First-principles data

* reaction RhCp(CO)2(g) + 11/12 O3(g) → Rh(s) + 3/4 CpH(g) + 5/4 CO2(g) + 2 CO(g) + 1/4 H2O(g): rev-vdW-DF2 (remark: this method missed its lab check, putting depositions too far uphill) E_elec(products) − E_elec(reactants) -5.55 eV, reaction free energy at 200 °C with each gas at 1 bar -7.16 eV, reaction free energy at 300 °C with each gas at 1 bar -7.48 eV, reaction free energy at 400 °C with each gas at 1 bar -7.80 eV